rev-vdW-DF2 run on O-transfer step from adsorbed CF2O to the Ir(211) surface, CF2O* → CF2* + O* (remark: this method missed its lab check) finished: barrier height from the adsorbed reactant to the transition state = 0.79 eV, TS energy vs. gas-phase reactant = -0.29 eV
optB88-vdW//rev-vdW-DF2 run on bond scission of adsorbed CHCCH that gives CHC* and CH* on the Si-terminated (111) surface of CoSi2 (remark: the same calculation in rev-vdW-DF2 missed its lab check) finished: barrier height from the adsorbed reactant to the transition state = 1.32 eV
RPBE//rev-vdW-DF2 run on O-transfer step from adsorbed MoOF4 to the Mo(110) surface, MoOF4* → MoF4* + O* (remark: the barrier may be too low, as DFT didn't follow the whole path; it probably has a faster way to split) finished: barrier height from the adsorbed reactant to the transition state = 0.10 eV, TS energy vs. gas-phase reactant = -1.91 eV
rev-vdW-DF2 run on the reaction cyclo[C(CH2CH3)(O)CHCCHCH]* → cyclo[C(CH2CH3)(O)CCCHCH]* + H* on Rh(211) (remark: this method missed its lab check) finished: barrier height from the adsorbed reactant to the transition state = 0.52 eV
r2SCAN+rVV10//rev-vdW-DF2 run on Si2Cl6* dissociation into SiCl2SiCl3* and Cl* on the Si-terminated (112) surface of tetragonal MoSi2 with 9.7 preadsorbed O atoms per nm², supercell area of 1.24 nm² (remark: the same calculation in rev-vdW-DF2 missed its lab check on clean surfaces' barriers; the surface itself rearranges; the layer rearranges into a lower form than its reference; the layer has a lower arrangement that the search missed; counts from the reactant's rearranged layer; the search may have missed a lower arrangement of the layer; may include a further rebuilding of the surface; the barrier may be too low, as DFT didn't follow the whole path) finished: barrier height from the adsorbed reactant to the transition state = 1.22 eV, reverse barrier height, Eb,rev, from products at infinite separation on the surface = 2.41 eV
rev-vdW-DF2 run on reaction cyclo[CH(SiI3)CHCHCHCH]* → cyclo[CH(SiI2)CHCHCHCH]* + I* on Si-terminated TiSi(210) (axes b < c < a) (remark: this method missed its lab check; the saddle is mainly another motion than the bond's breaking) finished: barrier height from the adsorbed reactant to the transition state = 0.10 eV, TS energy vs. gas-phase reactant = -2.10 eV
rev-vdW-DF2 run on the reaction Al(N(CH3)2)(Me-amd)* → Al(N(CH3)2)* + Me-amd* on Al/Ir-terminated IrAl(110), Me-amd: N,N'-dimethylacetamidinate (remark: this method missed its lab check; DFT didn't follow the whole path) finished: barrier height from the adsorbed reactant to the transition state = 0.94 eV
RPBE//rev-vdW-DF2 run on dissociation of adsorbed AlCl2I into AlCl2* and I* on Al-terminated Al3Ta(110) finished: barrier height from the adsorbed reactant to the transition state = 0.34 eV, TS energy vs. gas-phase reactant = -1.15 eV
optB88-vdW//rev-vdW-DF2 run on H-transfer step from adsorbed NH2NH to the Ru(0001) surface, NH2NH* → NH2N* + H* (remark: the same calculation in rev-vdW-DF2 missed its lab check) finished: barrier height from the adsorbed reactant to the transition state = 1.32 eV
r2SCAN+rVV10//rev-vdW-DF2 run on CH2C(O)NC(a) → CH2CO(a) + CN(a) on the nickel (111) surface (remark: the same calculation in rev-vdW-DF2 missed its lab check) finished: barrier height from the adsorbed reactant to the transition state = 0.66 eV
RPBE//rev-vdW-DF2 run on H atom transfer from adsorbed CH3CH2CH2CH2 to the Si-terminated C54-TiSi2(111) surface, leaving CH3CH2CH2CH* finished: barrier height from the adsorbed reactant to the transition state = 0.93 eV
r2SCAN+rVV10//rev-vdW-DF2 run on decomposition of surface-bound cyclo[CH(SiH2)CHCHCHCH] to surface cyclopentadienyl and surface SiH2 on TaSi2(10-12) terminated by Si (remark: the same calculation in rev-vdW-DF2 missed its lab check) finished: barrier height from the adsorbed reactant to the transition state = 1.12 eV
RPBE//rev-vdW-DF2 run on SiF3I* dissociation to SiF3* and I* on NiSi(010) with mixed Ni/Si termination (indexed with b < a < c) (remark: the reactant is unbound in this method, so this means little) finished: barrier height from the adsorbed reactant to the transition state = 0.42 eV
optB88-vdW//rev-vdW-DF2 run on the reaction CH3C(CH)OH* → CH3C(CH)O* + H* on Al/Rh-terminated RhAl(110) (remark: the same calculation in rev-vdW-DF2 missed its lab check) finished: barrier height from the adsorbed reactant to the transition state = 0.37 eV
rev-vdW-DF2 run on dissociation of adsorbed COH into CO* and H* on Si-terminated NbSi2(10-12) (remark: this method missed its lab check) finished: barrier height from the adsorbed reactant to the transition state = 0.43 eV
r2SCAN+rVV10//rev-vdW-DF2 run on elementary step SiCl2CH3* → SiClCH3* + Cl* on the Ni-terminated (100) surface of δ-Ni2Si (axes b < a < c) (remark: the same calculation in rev-vdW-DF2 missed its lab check) finished: barrier height from the adsorbed reactant to the transition state = 0.24 eV